r²SCAN run on Se2S (#14) finished: enthalpy of formation = 0.0 eV/atom
r²SCAN run on Mg9Zn3N8 (P4/mmm) finished: enthalpy of formation = -0.7 eV/atom
r²SCAN run on ZnIn2SnO6 (#146) finished: D_calc = 7.02 g/cc, formation energy with respect to competing phases = 40 meV/atom, atomization energy per atom = 4.43 eV/atom
r²SCAN run on LaAlN2 (P212121) finished: magnetic moment = 0.0 Bohr magnetons per atom